Calculated properties

When a surface Mo atom (bonded to O and 10 Mo, and to F of the adsorbate; 1.2 Å below the adsorbate-free surface's top heavy atom; one of 2 alike) beside reacted SiF4 (split into F3Si (on O) and F (on Mo)) on Mo(110) slab with a p(2×1) array of O adatoms in threefold-coordinated hollows (½ monolayer) (surface coverage 0.89 nm⁻²) is calculated with PBEsol ΔSCF on r2SCAN+rVV10 geometries (remark: its lab check passed, but had no case like this; other products may be lower), the Mo 3d5/2 core-electron binding energy (CEBE) from EF on a scale anchored to one measured line is 228.05 eV and the Mo 3d5/2 BE shift from the substrate signal is 0.15 eV.